Computed values

formula  symmetry  theory  result
Y2Au3Ga5  P-4m2  r2SCAN  4p-projected electron count per Ga site in the occupied bands 2.4; band center ε_4p − E_F of occupied Ga states -3.61 eV
C4H8Cl2O2Sn  P21/c, no. 14  r2SCAN+rVV10  5s-projected electron count per Sn site in the occupied bands 1.1; DOS-weighted average of E − E_VBM over occupied Sn 5s states -5.96 eV; 5p-projected electron count per Sn site in the occupied bands 1.4; DOS-weighted average of E − E_VBM over occupied Sn 5p states -3.45 eV; 1s-projected electron count per H site in the occupied bands 0.8; DOS-weighted average of E − E_VBM over occupied H 1s states -5.60 eV
LaNiRh  P-6m2, no. 187  r2SCAN  5d-projected electron count per La site in the occupied bands 2.1; band center ε_5d − E_F of occupied La states -2.28 eV; 4f-projected electron count per La site in the occupied bands 0.2; band center ε_4f − E_F of occupied La states -1.57 eV; 3d-projected electron count per Ni site in the occupied bands 8.8; band center ε_3d − E_F of occupied Ni states -1.63 eV
YPt6Cu  P4/mmm, no. 123  r2SCAN  4d-projected electron count per Y site in the occupied bands 2.2; band center ε_4d − E_F of occupied Y states -3.48 eV; 5d-projected electron count per Pt site in the occupied bands 9.0; band center ε_5d − E_F of occupied Pt states -3.24 eV; 3d-projected electron count per Cu site in the occupied bands 9.8; band center ε_3d − E_F of occupied Cu states -2.11 eV
Ba3Au4Ge4  Immm  r2SCAN  5p-projected electron count per Ba site in the occupied bands 6.0; band center ε_5p − E_F of occupied Ba states -13.54 eV; 5d-projected electron count per Au site in the occupied bands 9.7; band center ε_5d − E_F of occupied Au states -4.74 eV; 4s-projected electron count per Ge site in the occupied bands 1.7; band center ε_4s − E_F of occupied Ge states -8.32 eV
PaO2I  Cmcm  r2SCAN+rVV10  6d-projected electron count per Pa site in the occupied bands 1.7; DOS-weighted average of E − E_VBM over occupied Pa 6d states -4.33 eV; 5f-projected electron count per Pa site in the occupied bands 1.5; DOS-weighted average of E − E_VBM over occupied Pa 5f states -3.07 eV; 2p-projected electron count per O site in the occupied bands 4.5; DOS-weighted average of E − E_VBM over occupied O 2p states -3.78 eV
YbMgSn  P-62m, no. 189  r2SCAN  5d-projected electron count per Yb site in the occupied bands 1.9; band center ε_5d − E_F of occupied Yb states -3.31 eV; 4f-projected electron count per Yb site in the occupied bands 13.8; band center ε_4f − E_F of occupied Yb states -0.30 eV; 5s-projected electron count per Sn site in the occupied bands 1.3; band center ε_5s − E_F of occupied Sn states -7.94 eV
ErSnGe  Cmcm, no. 63  r2SCAN  5d-projected electron count per Er site in the occupied bands 2.2; band center ε_5d − E_F of occupied Er states -2.39 eV; 5s-projected electron count per Sn site in the occupied bands 1.4; band center ε_5s − E_F of occupied Sn states -7.28 eV; 5p-projected electron count per Sn site in the occupied bands 2.6; band center ε_5p − E_F of occupied Sn states -2.87 eV
Y2MnGe4O12  Cmme  r2SCAN+U  4d-projected electron count per Y site in the occupied bands 1.1; DOS-weighted average of E − E_VBM over occupied Y 4d states -4.40 eV; 3d-projected electron count per Mn site in the occupied bands 5.1; DOS-weighted average of E − E_VBM over occupied Mn 3d states -2.50 eV; 4s-projected electron count per Ge site in the occupied bands 0.5; DOS-weighted average of E − E_VBM over occupied Ge 4s states -8.75 eV
SrScPd  P4/nmm, no. 129  r2SCAN  3d-projected electron count per Sc site in the occupied bands 1.8; band center ε_3d − E_F of occupied Sc states -1.95 eV; 4d-projected electron count per Pd site in the occupied bands 9.4; band center ε_4d − E_F of occupied Pd states -3.57 eV
Hg2SbBr  Pmma  r2SCAN+rVV10  5d-projected electron count per Hg site in the occupied bands 9.9; DOS-weighted average of E − E_VBM over occupied Hg 5d states -6.40 eV; 5s-projected electron count per Sb site in the occupied bands 1.8; DOS-weighted average of E − E_VBM over occupied Sb 5s states -8.89 eV; 5p-projected electron count per Sb site in the occupied bands 4.0; DOS-weighted average of E − E_VBM over occupied Sb 5p states -1.89 eV
Zr2Ni2AlBi  I-42d, no. 122  r2SCAN  6s-projected electron count per Bi site in the occupied bands 1.6; DOS-weighted average of E − E_VBM over occupied Bi 6s states -11.49 eV; 6p-projected electron count per Bi site in the occupied bands 3.7; DOS-weighted average of E − E_VBM over occupied Bi 6p states -3.14 eV